Calculated properties

Task: estimate the HSE06+rVV10 on r2SCAN+rVV10 geometries result for single Re atom on freestanding monolayer 1H-MoSe2 with one Mo and its six coordinating Se atoms removed (remark: not checked against measurements; the empty opening is metastable; a trap on the path costs more to leave; leaving the opening costs more).
Answer: out-of-plane migration barrier through the layer from the landing site 0.69 eV

Q: What does HSE06+rVV10 on r2SCAN+rVV10 geometries give for one vanadium atom on an unsupported 1H-phase MoTe2 monolayer with one tellurium vacancy on the upper side (remark: not checked against measurements; the top is a crossing of two electronic states; from below, a trap on the path costs more to leave; assumes that the spin changes freely; leaving the opening costs more)?
A: The permeation barrier through the sheet from the upper side, relative to the adsorption site where the atom lands is 1.97 eV.

Task: estimate the r2SCAN+rVV10 result for single Pt atom on suspended pristine single-layer 1H-WSe2, 2% biaxial tension applied (remark: not checked against measurements; the top is a crossing of two electronic states).
Answer: out-of-plane migration barrier through the layer from the landing site 1.75 eV